DFT results

compound, symmetry, method, remark, bulk/shear modulus ratio, longitudinal sound velocity [km/s], transverse sound velocity [km/s], vm [km/s], θD [K], minimum lattice thermal conductivity κ_min [W m⁻¹ K⁻¹]
VNi8, I4/mmm, DFT (r2SCAN), "metallic, and in good metals electrons carry most of the heat", 2.15, 6.37, 3.41, 3.81, 516, 1.5
TaFeRuPt, Pmmm, DFT (r2SCAN), "metallic, and in good metals electrons carry most of the heat", 2.12, 5.17, 2.78, 3.11, 379, 1.0
La5Fe2Bi, Fmmm, DFT (r2SCAN), "metallic, and in good metals electrons carry most of the heat", 2.04, 3.08, 1.67, 1.87, 178, 0.37
BaEr4Si5O17, P21/m, DFT (r2SCAN), -, 2.17, 5.96, 3.19, 3.56, 449, 1.2